Computed values

Within r²SCAN+rVV10, tetragonal RbN4Br (I4/mmm) is found to have a formation energy per atom of -0.63 eV per atom.